When oxygen vacancy in amorphous In–Zn–O (In:Zn = 2:1) (168-atom sample no. 7) is calculated with r2SCAN + transition-state theory (remark: a learned potential made the glass; not checked against measurements; corrected for the glass's own relaxation), the log10 of the defect diffusion coefficient in cm²/s for charge state +2 at 100 °C is -15.7, the log10 of the defect diffusion coefficient in cm²/s for charge state +2 at 200 °C is -12.8, the log10 of the defect diffusion coefficient in cm²/s for charge state +2 at 300 °C is -10.8 and the log10 of the defect diffusion coefficient in cm²/s for charge state +2 at 400 °C is -9.5.

We ran r2SCAN + transition-state theory on H at an interstitial site in amorphous In-Ga-Zn oxide (In:Ga:Zn = 3:1:2 at. ratio) (168-atom sample no. 6) (remark: a learned potential made the glass; the activation energy is too high, to judge by measurements; the highest saddle's energy is only estimated; corrected for the glass's own relaxation) and found that its log10 of the defect diffusion coefficient in cm²/s for charge state +1 at 100 °C is -17.3, its log10 of the defect diffusion coefficient in cm²/s for charge state +1 at 200 °C is -14.0, its log10 of the defect diffusion coefficient in cm²/s for charge state +1 at 300 °C is -11.9 and its log10 of the defect diffusion coefficient in cm²/s for charge state +1 at 400 °C is -10.4.